compound & space group & case & theory & remark & surface formation energy [J/m2] \\
\hline
CsPt₂P₂ & I4/mmm & (001) surface & r2SCAN meta-GGA & perhaps lowered by a distortion & 0.3 \\
rock-salt YN & Fm3̄m & (100) surface & r2SCAN+rVV10 & - & 1.3 \\
CuAsO₄ & C2/c & (111̄) surface & r2SCAN+rVV10 & - & 0.6 \\
La₂AgAu & Fm3̄m & (111) surface & DFT (PBE) & - & 0.8 \\
Nd₂Ti₂O₇ pyrochlore & - & (110) surface & r2SCAN meta-GGA & - & 1.1 \\
LuAcPt & P4/nmm & (001) surface & r2SCAN+rVV10 & - & 1.0 \\
BaAlSi & P6̄m2 & (101̄1) surface & DFT (PBE) & - & 0.6 \\
Ti4Bi2H & I4/mmm & (001) surface & r2SCAN+rVV10 & - & 0.8 \\